Computed values

Within HISS, Pd4NiCuSn2 (Pmmm) is found to have a theoretical E_gap of 0.00 eV.
ZnPb4Se4Te (I4mm) was studied in PBEsol (remark: doubtful), where its harmonic average of the effective mass of holes over crystal directions equals 0.332 mₑ.
VNbO4 (P21/m) was studied in AM05, where its magnetic moment equals 0.32 μ_B/atom.
mercuric bromide (Cmc21) was studied in rev-vdW-DF2 (remark: doubtful), where its harmonic average of the effective mass of holes over crystal directions equals 1.249 mₑ.
Within MACE-MPA-0 (machine-learned potential), Ga2Al2B3Sb7 (R3m) is found to have a wavenumber of the lowest-lying optical phonon at the Brillouin zone centre (negative if imaginary) of 26.74 cm-1.
Within SevenNet-0 (machine-learned potential), Pb2HfNbO6 (Fm-3m) is found to have a formation energy of -2.25 eV atom⁻¹.
Ge2Sn4Se5Te (P3m1) was studied in PET-OMAD-S (machine-learned potential), where its formation energy equals -0.34 eV atom⁻¹.
KNiRhCl6 (P-31c) was studied in PBEsol+SOC, where its maximum spin magnetic moment on a single atom equals 1.411 Bohr magnetons, its maximum absolute site-resolved orbital moment m_orb equals 0.126 Bohr magnetons and its energy relative to the ordered P312 structure equals -0.103 meV atom⁻¹.